| Compound | Space group | Case | Method | ΔE vs. the undeformed cell [meV atom⁻¹] | Mean in-plane stress (negative in compression) [GPa] |
|---|---|---|---|---|---|
| Ga₄Al₂PAs₅ | Cm, #8 | biaxially strained by -1.5% in the (100) plane | PET-OMat-S (machine-learned potential) | 5.070 | -2.372 |
| rhombohedral perovskite BiAlO₃ | - | biaxially strained by -0.75% in the (0001) plane | PET-OMAD-S+D3(BJ) (machine-learned potential) | 1.679 | -3.303 |